Simulation summary

Task: estimate the PBE result for a (11-20)-oriented VCoNiSi3 surface (R3m) (7.6-Å-thick slab) (remark: doubtful: it includes the strain energy of another functional's geometry).
Answer: surface energy 1.97 J/m²

Q: What does PET-OMat-S (machine-learned potential) give for a (001) slab of rammelsbergite (NiAs2) (5.4-Å-thick slab)?
A: The surface energy is 0.97 J/m².

Q: What does MACE-MPA-0+D3(BJ) (machine-learned potential) give for the (11-20) surface of InAl2NP2 (P3m1) (7.5 Å film)?
A: The surface energy is 0.52 J/m².

Q: What does EAM (force field) give for a (100)-oriented TiW3 surface (C2/m) (4.5-Å-thick slab)?
A: The surface energy is 2.17 J/m².

Task: estimate the PBE result for a (110)-oriented HfZrC2 surface (P4/mmm) (9.4-Å-thick slab) (remark: doubtful: it includes the strain energy of another functional's geometry).
Answer: surface energy 1.68 J/m²

Task: estimate the PBEsol result for the (010) surface of Pt2STe (P21/m) (3.8 Å film).
Answer: surface energy 0.72 J/m²

Task: estimate the PBE result for a (001)-oriented NiWO4 surface (P2/c) (9.9-Å-thick slab).
Answer: surface energy 0.88 J/m²

Task: estimate the r2SCAN result for a (11-20)-oriented Mg2CdZnO4 surface (P3m1) (6.6-Å-thick slab).
Answer: surface energy 1.15 J/m²

Q: What does PBE give for the (010) surface of CoNiF4 (Cmmm) (6.7 Å film) (remark: doubtful)?
A: The surface energy is 0.44 J/m².

Q: What does r2SCAN give for a (11-20)-oriented InGaAlAs3 surface (P3m1) (6.2-Å-thick slab)?
A: The surface energy is 0.71 J/m².

Q: What does r2SCAN+rVV10+SOC give for a (100)-oriented HfPtGe2 surface (Pmn21) (3.8-Å-thick slab) (remark: doubtful: it includes the strain energy of another functional's geometry)?
A: The surface energy is 1.51 J/m².

Q: What does SevenNet-l3i5 (machine-learned potential) give for a (110)-oriented Li2CaSi surface (P4/mmm) (7.5-Å-thick slab)?
A: The surface energy is 0.33 J/m².